Calculated properties

PBEsol gives HfCu2 (space group No. 139) a density of states within about 0.2 eV of the Fermi level of 0.486 states/eV per atom and a mean Fermi velocity of 2.857 10⁵ m/s.

PBEsol gives CoCu3Al5 (space group I-4m2) a density of states within about 0.2 eV of the Fermi level of 0.572 states/eV per atom, a spin polarisation near the Fermi level of -30.14 %, a shear modulus (Hill average) of 37.18 GPa, a Young's modulus (Hill average) of 100.2 GPa, an elastic constant C11 of 162.5 GPa and an elastic constant C12 of 79.99 GPa.

r²SCAN predicts that SrCoNi2 (space group No. 166) has a density of states within about 0.2 eV of the Fermi level of 0.882 states/eV per atom, a mean Fermi velocity of 3.380 10⁵ m/s, a spin polarisation near the Fermi level of -59.44 % and a largest spin moment on one atom of 1.906 μB.

r²SCAN predicts that a (100) thin film of YMnPdSi2 (~8 Å thick) has a density of states within about 0.2 eV of the Fermi level of 0.391 states/eV per atom, a spin polarisation near the Fermi level of 38.79 % and a largest spin moment on one atom of 3.856 μB.

HISS predicts that the (100) surface of MgZr3N4 (space group I4/mmm) (9.0 Å film) has a density of states within about 0.2 eV of the Fermi level of 0.124 states/eV per atom.

vdW-DF3-opt1 predicts that Ru5Ni2 (space group No. 166) has a density of states within about 0.2 eV of the Fermi level of 1.309 states/eV per atom.

optPBE-vdW gives a (100) film of Ir2CoZn (about 9 Å thick) a density of states within about 0.2 eV of the Fermi level of 1.168 states/eV per atom, a spin polarisation near the Fermi level of -13.76 % and a largest spin moment on one atom of 1.395 μB.

v2-sregTM gives CoSn(10-10) surface (space group No. 194) (13.3-Å-thick slab) a density of states within about 0.2 eV of the Fermi level of 0.949 states/eV per atom.

r²SCAN gives a 2D slab of Ta3CSe3 (space group No. 148) (2-layer-thick film) a density of states within about 0.2 eV of the Fermi level of 0.397 states/eV per atom.

HSE06 predicts that Au3Sn4(100) surface (space group No. 12) (3.8-Å-thick slab) has a density of states within about 0.2 eV of the Fermi level of 0.544 states/eV per atom.

SG4 gives In3Ga4Ge2(10-10) surface (space group No. 189) (12.5-Å-thick slab) a density of states within about 0.2 eV of the Fermi level of 0.423 states/eV per atom.

PBEsol predicts that MgIrRhAl(110) surface (space group No. 216) (6.4-Å-thick slab) (remark: doubtful) has a density of states within about 0.2 eV of the Fermi level of 0.713 states/eV per atom.

HSE06 gives NiAu5(100) surface (space group No. 12) (4.4-Å-thick slab) (remark: doubtful: the cell's symmetry or starting geometry may have kept it from a lower structure) a density of states within about 0.2 eV of the Fermi level of 0.343 states/eV per atom.

mBEEF predicts that a (0001) thin film of Fe2Al (~10 Å thick ({111} of the parent cubic lattice), outermost Fe replaced by Co) has a density of states within about 0.2 eV of the Fermi level of 0.544 states/eV per atom, a spin polarisation near the Fermi level of -13.35 % and a largest spin moment on one atom of 2.551 μB.

TM gives Cr4SnS8(001) surface (space group No. 216) (10.0-Å-thick slab) a density of states within about 0.2 eV of the Fermi level of 0.235 states/eV per atom, a spin polarisation near the Fermi level of 86.71 % and a largest spin moment on one atom of 2.958 μB.

HSE03+SOC predicts that BaPdZnSb2(110) surface (space group No. 129) (9.5-Å-thick slab) has a density of states within about 0.2 eV of the Fermi level of 0.311 states/eV per atom.

HISS gives hafnium nitride(10-10) surface (space group No. 194) (13.5-Å-thick slab) a density of states within about 0.2 eV of the Fermi level of 0.249 states/eV per atom.

optPBE-vdW gives Mn3Ge(311) surface (space group No. 221) (6.5-Å-thick slab) (remark: doubtful) a density of states within about 0.2 eV of the Fermi level of 0.918 states/eV per atom, a spin polarisation near the Fermi level of 0.59 % and a largest spin moment on one atom of 3.057 μB.

HSE06 gives a (100) film of RhNi3 (about 8 Å thick ({0001} on the underlying hexagonal axes), with Pd for the outermost Ni) a density of states within about 0.2 eV of the Fermi level of 0.368 states/eV per atom, a spin polarisation near the Fermi level of -12.09 % and a largest spin moment on one atom of 1.183 μB.

rVV10 gives a 2D slab of VTaCSe2 (space group No. 156) (1 layer thick) a density of states within about 0.2 eV of the Fermi level of 0.240 states/eV per atom.

PBEsol predicts that Ba2PdCuP2 (space group No. 187) has a density of states within about 0.2 eV of the Fermi level of 0.307 states/eV per atom, a shear modulus (Hill average) of 35.50 GPa, a Young's modulus (Hill average) of 91.26 GPa, an elastic constant C11 of 126.0 GPa, an elastic constant C12 of 63.66 GPa and an elastic constant C13 of 37.98 GPa.

PBEsol+SOC gives TiW2Mn(110) surface (space group No. 216) (6.5-Å-thick slab) a density of states within about 0.2 eV of the Fermi level of 1.139 states/eV per atom, a largest spin moment on one atom of 2.149 μB and a largest orbital moment on one atom, in size of 0.026 μB.

r2SCAN+SOC predicts that BaAu3Ge(100) surface (space group No. 107) (11.9-Å-thick slab) has a density of states within about 0.2 eV of the Fermi level of 0.385 states/eV per atom.

r2SCAN+SOC gives Zr2ZnN(100) surface (space group No. 63) (4.9-Å-thick slab) a density of states within about 0.2 eV of the Fermi level of 0.903 states/eV per atom.

r2SCAN+SOC gives the (100) surface of BaIrRhB2 (space group I-4m2) (3.9 Å film) (remark: doubtful) a density of states within about 0.2 eV of the Fermi level of 0.537 states/eV per atom.

MS-PBEl gives Ca6NiSb2(10-10) surface (space group No. 189) (21.4-Å-thick slab) a density of states within about 0.2 eV of the Fermi level of 0.577 states/eV per atom.

SOGGA gives CoCuSn4(11-20) surface (space group No. 166) (8.8-Å-thick slab) (remark: doubtful) a density of states within about 0.2 eV of the Fermi level of 0.425 states/eV per atom.

r²SCAN gives a 2D slab of ScHCl (space group No. 166) (3-layer-thick film) a density of states within about 0.2 eV of the Fermi level of 0.196 states/eV per atom.

r²SCAN gives YCu4Zn2(101) surface (space group No. 139) (7.8-Å-thick slab) a density of states within about 0.2 eV of the Fermi level of 0.525 states/eV per atom.

r²SCAN gives TaCrGe(10-10) surface (space group No. 189) (5.8-Å-thick slab) a density of states within about 0.2 eV of the Fermi level of 0.602 states/eV per atom, a spin polarisation near the Fermi level of -46.14 % and a largest spin moment on one atom of 2.927 μB.

HSE06 predicts that PtPdIn (space group No. 12) has a density of states within about 0.2 eV of the Fermi level of 0.239 states/eV per atom.

r²SCAN predicts that ZrBi(110) surface (space group No. 129) (11.2-Å-thick slab) has a density of states within about 0.2 eV of the Fermi level of 0.502 states/eV per atom.